Calculated properties

GaAl4B3As8 [Cm] was studied in DFT-LDA, where its computed band gap equals 0.5 eV.
Within PBEsol+SOC, KPrS2 [R-3m] (remark: doubtful: the cells may be in different spin or electronic states, so their differences needn't come from the stated change) is found to have a DOS near EF (about ±0.2 eV) of 1.795 states/eV per atom.
Within r2SCAN meta-GGA, Ru2BiO6 [P-31m] ((0001) in-plane biaxial strain of +2%) (remark: doubtful: the average over energy may be far from the value at the Fermi level itself, and can even change the other way) is found to have a DOS near EF (about ±0.2 eV) of 0.767 states/eV per atom.
Within DFT (PBEsol), CoRu2Pd3 [R32] is found to have a heat of formation of 0.2 eV per atom.
PbSn4O9 [C2] was studied in DFT (PBEsol), where its heat of formation equals -1.5 eV per atom.
FeBiO4 [I41/a] was studied in DFT (PBEsol), where its DOS near EF (about ±0.4 eV) equals 0.426 states/eV per atom, its DOS spin polarization near EF equals 53.55 %, its Voigt–Reuss–Hill shear modulus equals 34.88 GPa, its polycrystalline Young's modulus (Hill) equals 95.51 GPa, its elastic stiffness constant C11 equals 185.7 GPa and its elastic stiffness constant C12 equals 144.4 GPa.
Within DFT (PBEsol), V2Co3Pd [C2] (on the lattice of V2Co3Ni) is found to have a computed band gap of 0.0 eV.
Within rev-vdW-DF2, HfPtVS6 [P312] is found to have a DOS near EF (about ±0.4 eV) of 0.396 states/eV per atom, a DOS spin polarization near EF of 84.92 % and a max. atomic spin moment ms of 1.076 μB.
LaCu2O4 [I41/a] was studied in r2SCAN meta-GGA, where its atomic volume equals 12 Å^3/atom.
CsEuTe2 [P63/mmc] (+1.2% axial strain in the [0001] direction) was studied in DFT (PBEsol), where its length of lattice vector a equals 4.575 Å, its length of lattice vector c equals 17.66 Å, its mass density equals 5.603 g/cc, its mean NN distance equals 3.306 Å, its minimum first-shell distance around Cs equals 3.778 Å and its d_max from Cs to its first coordination shell equals 3.778 Å.
Within HSE06 hybrid DFT, UPdSn [P63/mmc] is found to have an atomic volume of 21 Å^3/atom.
Within DFT-LDA, ordered Hg0.375Mg0.625S0.875Se0.125 [P3m1] ((0001) in-plane biaxial strain of +2%) is found to have an electron effective mass m* of 0.13 m₀.